crystal, symmetry, case, theory, remark, "Em (O vacancy, 3D) [eV]"
SrLa2ZnO5, No. 140, "ion: O, by: vacancy, directions: 3", "r²SCAN (on a learned potential's structures, which DFT didn't relax again where its forces were small, with any size correction from that potential's own relaxations)", here with no correction for the supercell's size, 0.85
La2NiGeO6, No. 148, "ion: O, by: vacancy, directions: 3", "r²SCAN+U (on a learned potential's structures, which DFT didn't relax again where its forces were small, with any size correction from that potential's own relaxations)", here with no correction for the supercell's size, 0.84
pyrochlore yttrium dititanate, -, "ion: O, by: vacancy, directions: 3", "r²SCAN (on a learned potential's structures, which DFT didn't relax again where its forces were small, with any size correction from that potential's own relaxations)", -, 0.45
LaBiNiGeO6, No. 146, "ion: O, by: vacancy, directions: 3", "r²SCAN+U (on a learned potential's structures, which DFT didn't relax again where its forces were small, with any size correction from that potential's own relaxations)", here with no correction for the supercell's size, 0.54
orthorhombic lanthanum dititanate, No. 36, -, "r²SCAN+U (on a learned potential's structures, which DFT didn't relax again where its forces were small, with any size correction from that potential's own relaxations)", here with no correction for the supercell's size, 1.47
infinite-layer SrFeO2, -, "ion: O, by: vacancy, directions: 3", "r²SCAN+U (on a learned potential's structures, which DFT didn't relax again where its forces were small, with any size correction from that potential's own relaxations)", here with no correction for the supercell's size, 0.71
BiPaO4, I41/amd, "ion: O, by: vacancy, directions: 3", "r²SCAN (on a learned potential's structures, which DFT didn't relax again where its forces were small, with any size correction from that potential's own relaxations)", -, 0.60
Li6Nb2O7, P-1, -, "r²SCAN (on a learned potential's structures, which DFT didn't relax again where its forces were small, with any size correction from that potential's own relaxations)", here with no correction for the supercell's size, 2.66
NiSnO3, R3c, "ion: O, by: vacancy, directions: 3", "r²SCAN+U (on a learned potential's structures, which DFT didn't relax again where its forces were small, with any size correction from that potential's own relaxations)", -, 1.03
pyrochlore Tm2V2O7, -, "ion: O, by: vacancy, directions: 3", "r²SCAN+U (on a learned potential's structures, which DFT didn't relax again where its forces were small, with any size correction from that potential's own relaxations)", here with no correction for the supercell's size, 0.23
orthorhombic barium indate, -, -, "r²SCAN (on a learned potential's structures, which DFT didn't relax again where its forces were small, with any size correction from that potential's own relaxations)", here with no correction for the supercell's size, 0.97
Ba3Cu3Sc3InO12, No. 23, -, "r²SCAN+U (on a learned potential's structures, which DFT didn't relax again where its forces were small, with any size correction from that potential's own relaxations)", here with no correction for the supercell's size, 1.05
Ca4Al6O13, I-43m, "ion: O, by: vacancy, directions: 3", "r²SCAN (on a learned potential's structures, which DFT didn't relax again where its forces were small, with any size correction from that potential's own relaxations)", here with no correction for the supercell's size, 2.24
scheelite-type yttrium orthovanadate, No. 88, "ion: O, by: vacancy, directions: 3", "r²SCAN+U (on a learned potential's structures, which DFT didn't relax again where its forces were small, with any size correction from that potential's own relaxations)", -, 1.16
NiTiO3, R3c, "ion: O, by: vacancy, directions: 3", "r²SCAN+U (on a learned potential's structures, which DFT didn't relax again where its forces were small, with any size correction from that potential's own relaxations)", -, 1.02